MgZn5Se4Te2 [P31m], (10-10) surface, 18.5 Å film by HISS => theoretical smallest direct gap 2.983 eV